First-principles data

According to r²SCAN, SnGaNiSiO$_6$ [No. 146] (remark: doubtful: the cell and its end members may not have kept one structure) has an energy of mixing from NiGaSi2O6 and NiGaSn2O6 in the R3 structure of 44.73 meV/atom.
At the LDA level, the (11-20) surface of Sc4GaAlN2 [P-6m2] (4.8 Å film) shows a calculated band gap of 0.00 eV.